Computed values

gaseous TeO2(OH)⁺, singlet, rearranged, cation of: hydroxodioxotellurium by ωB97X-D3(BJ) → ZPVE 0.528 eV, lowest normal-mode frequency (harmonic) 233 1/cm, max. harmonic vib. freq. 3730 1/cm
gaseous BMeEt, name: ethyl(methyl)boron by ωB97X-D3(BJ) → ZPVE 2.809 eV
gaseous Mo(CO)3(NH3)⁺, doublet, cation of: amminetricarbonylmolybdenum by ωB97X-D3(BJ) → ZPVE 1.729 eV
gaseous Ni(NH3)⁺, doublet, cation of: amminenickel by ωB97X-D3(BJ) → ZPVE 1.055 eV, lowest normal-mode frequency (harmonic) 393 1/cm, max. harmonic vib. freq. 3567 1/cm